{"compound": "amorphous GeSe2", "system": "reaction Ge-Se + H2 → Ge-H + H-Se of one molecule with one Ge-Se bond, at one 2.37 Å bond picked as typical, with the attacked Ge bonded to 4 Se, and the leaving Se to 2 Ge at an angle of 98° to the bond", "method": "PBE0-D3(BJ) on r2SCAN+rVV10 geometries", "remark": "a learned potential made the glass", "calculated E_g (Γ point, unreacted cell without the molecule) [eV]": 2.25, "calculated Γ-point electronic gap of the cell in the initial state (molecule in place, not yet reacted) [eV]": 2.25, "calculated transition-state band gap at Γ [eV]": 2.26, "calculated cell bandgap at the Γ point after the reaction [eV]": 2.27}